formula, symmetry, case, theory, effective mass of electrons [m_e]
Na1 O2 S1 Ta1, #123, "(110)-plane biaxial strain: +2%, cell clamped out of plane", r2SCAN, 0.33
GaAl5As6, Pmm2, -, PBE, 0.11
BiScO3 (bismuth scandium oxide), #161, "(0001)-plane biaxial strain: -1.5%, cell clamped out of plane", PBE, 0.71
Ge1 O8 Si2 Sn1, #143, "(0001)-plane biaxial strain: +2.4%, cell clamped out of plane", GLLB-SC, 0.74